DFT results

TiNbO4 (Cmmm) by WC -> E_f -3.0 eV/atom